DFT results

Calculations on ordered ZnSe0.25S0.5Te0.25 in Cm, #8 with N12 yield an average electron effective mass of 0.16 m0.
Calculations on ordered NaCd0.5Zn0.5F3 in Fm-3m, #225 with r²SCAN yield an average electron effective mass of 0.49 m0.
Calculations on Mg2HgZn3S6 in P3m1, #156 with r²SCAN-L yield an average electron effective mass of 0.23 m0.
Calculations on BiSAt in P21/m with HSE06+D3(BJ) yield an average electron effective mass of 0.20 m0.
Calculations on Rb2SeBr4 in I4/mmm, #139 with GGA-PBEsol yield an average electron effective mass of 0.62 m0.
With vdW-DF3-opt2, we obtain for SiGeC3 in Cm an average electron effective mass of 0.58 m0.
With GGA-PBEsol, we obtain for ScFeB2O6 in R-3, #148 (remark: not the ground state) an average electron effective mass of 2.86 m0.
Calculations on ordered CaSe0.125S0.125Te0.75 in Pmm2, #25 with GGA-PBEsol yield an average electron effective mass of 0.52 m0.